First-principles data

Ag₂CuSn (No. 6) | MACE-MPA-0 (machine-learned potential) | bulk modulus 75 GPa
SbB2P3 (P3m1) | PBE | volume 16 Å³/atom